HfZrTi2Se8 (space group Pm) by MACE-MPA-0 (machine-learned potential) (remark: without LO-TO splitting) => highest-frequency Γ mode without LO–TO splitting 217 1/cm
ZrWN2 (space group P-6m2) by SCAN => DOS near EF (about ±0.2 eV) 0.127 states/eV per atom